calcium lead tin fluoride Ca2PbSnF8 (space group P4mm) by HSE06@PBE -> calculated E_gap 4.19 eV
cadmium indium gallium oxide Cd2In3GaO8 (space group R-3m) by HSE06@PBE -> calculated E_gap 2.48 eV
ordered Mg0.2Zn0.8S (space group R3m), -1.5% biaxial strain in the (0001) plane by r²SCAN -> calculated E_gap 2.86 eV
Sr2AgO6I (space group Fm-3m), on the lattice of Ba2AgO6I by HSE06 -> calculated E_gap 0.98 eV